Simulation summary

Q: What does r2SCAN molecular dynamics give for the recoil ejection of GeCl from the surface of Si0.5Ge0.5(100)-(2×1):Cl surface with one Cl bonded to each dimer atom (kick 25° from the outward normal at a random open azimuth to the group GeCl as a whole, which has 2 Ge-Ge and 1 Ge-Si bonds to the surface and whose Ge lies 2.05 Å below the highest atom, 1.22 nm² cell at 0 K, one trajectory after a recoil of 7.157 eV)?
A: The normal translational energy of GeCl at t = 184.56 fs is 0.89 eV, the normal translational energy of GeCl at t = 228.28 fs is 0.75 eV, the normal translational energy of GeCl at t = 272 fs is 0.68 eV and the normal translational energy of GeCl at t = 315.72 fs is 0.63 eV.